Computed values

harmonic transition-state theory on rev-vdW-DF2 gives the dissociation of adsorbed NH₂N into adsorbed NHN and H on Rh(100) (remark: this method missed its lab check on barriers) a log10 of the forward rate constant in s⁻¹ (200 °C) of 5.4, a log10 of the forward rate constant in s⁻¹ (300 °C) of 6.5, a log10 of the forward rate constant in s⁻¹ (400 °C) of 7.3 and a log10 of the backward rate constant in s⁻¹ (300 °C, per site at unit coverages) of 1.0.